Calculated properties

Crystal, Space group, experimental value, Functional, Result
Bi5AuPt3Te3, "P3m1, No. 156", -, r2SCAN+D4, density 11.48 g/cm³; energy above competing phases 26 meV/atom; states at Fermi level 0.39 per eV per atom
AlGa2InO6, "Pna21, No. 33", -, r2SCAN+rVV10, density 5.85 g/cm³; energy above competing phases 64 meV/atom; cohesive energy 5.29 eV/atom
HfZr2Sb2N2, R-3m, -, r2SCAN meta-GGA, density 8.12 g/cm³; energy above competing phases 174 meV/atom; cohesive energy 5.86 eV/atom; states at Fermi level 0.27 per eV per atom
RuSr2O5, "Pnma, No. 62", -, r2SCAN meta-GGA, density 5.57 g/cm³; energy above competing phases 14 meV/atom; cohesive energy 5.17 eV/atom
Ca3YbLu2Nb2O12, P1, -, r2SCAN meta-GGA, density 6.64 g/cm³; energy above competing phases 14 meV/atom; cohesive energy 6.60 eV/atom
KNiO2, C2/m, -, r2SCAN+U, density 3.14 g/cm³; energy above competing phases 14 meV/atom
Fe2NdSi2, "I4/mmm, No. 139", -, r2SCAN meta-GGA, density 6.28 g/cm³; energy above competing phases -1 meV/atom; states at Fermi level 0.28 per eV per atom
ScZr4Co2Ni3Sn5, C2, -, r2SCAN meta-GGA, density 7.43 g/cm³; energy above competing phases 51 meV/atom; cohesive energy 5.01 eV/atom; states at Fermi level 0.51 per eV per atom
Y2La3BaSb2Te4, "P4/mmm, No. 123", -, r2SCAN+rVV10, density 6.08 g/cm³; energy above competing phases 99 meV/atom; cohesive energy 4.92 eV/atom; states at Fermi level 0.43 per eV per atom
AlCo, "Imma, No. 74", AlCo (Pm-3m): density 6.07 g/cm³ (pycnometric), r2SCAN meta-GGA, density 5.90 g/cm³; energy above competing phases 134 meV/atom; cohesive energy 4.56 eV/atom; states at Fermi level 0.28 per eV per atom
FeNaO3, "Imma, No. 74", -, r2SCAN+U, density 4.05 g/cm³; energy above competing phases 204 meV/atom; states at Fermi level 0.31 per eV per atom
BiSiBO5, "P31, No. 144", -, r2SCAN meta-GGA, density 6.12 g/cm³; energy above competing phases 37 meV/atom; cohesive energy 5.74 eV/atom